Calculated properties

Q: What does MS-PBEl give for NaCrF6 (space group Fm-3m)?
A: The spin polarisation near the Fermi level is 100 % and the largest spin moment on one atom is 1.101 μB.

Task: estimate the MS0 result for BiSbO4 (space group I41/amd) (lattice fixed to that of BiVO4) (remark: doubtful).
Answer: mean electron effective mass 0.84 electron masses

Q: What does HISS give for PtCoO2 delafossite?
A: The density of states within about 0.2 eV of the Fermi level is 0.053 states/eV per atom.

Q: What does PBEsol+SOC give for HfNb2TiO8 (space group P2/m)?
A: The net magnetic moment is 0.11 μB per atom.